Computed values

According to BLYP, LiScPb₂O₆ in R3 (+1.6% strain applied along the [112̄0] axis) has a calculated electronic band gap of 1.2 eV.
At the r²SCAN level, Ba₆InGaO₁₀ in I4̄2m shows a calculated electronic band gap of 0.0 eV.
At the revM06 level, BaSr₂Ga₄O₉ in R32 (in the BaSr₂In₄O₉ lattice) shows a calculated electronic band gap of 4.2 eV.
According to HSE, GaAl2P3 in P3m1 (-1.6% uniaxial strain along [0001]) has a calculated electronic band gap of 2.1 eV.
At the HSE level, Rh2PtNiAl4 in R-3m (+4.5% shear strain between [1-100] and [0001]) shows a calculated electronic band gap of 0.0 eV.
At the HISS level, CdPtSn₂O₆ in Cmmm (remark: doubtful) shows a calculated electronic band gap of 1.1 eV.
According to HSE, Ca₂RhAgGa in Imm2 has a calculated electronic band gap of 0.0 eV.
At the WC level, CaMgPd₂Si₂ in P3̄m1 shows a calculated electronic band gap of 0.0 eV.
At the M06-SX level, SrMgO₂ in P3₁21 shows a calculated electronic band gap of 5.0 eV.
According to GGA-PBEsol, Ti₃Mo₃C₄N₂ in P4mm has a calculated electronic band gap of 0.0 eV.
At the LDA level, NbRhCu₄ in F4̄3m shows a calculated electronic band gap of 0.0 eV.
At the SCAN0 level, SrAgTeCl in P4/nmm shows a calculated electronic band gap of 3.2 eV.